MgTi2N3 (C2/m) | r²SCAN | density: 4.68 g/cm³ | energy above competing phases: -1 meV/atom | cohesive energy: 5.94 eV/atom | states at Fermi level: 0.29 per eV per atom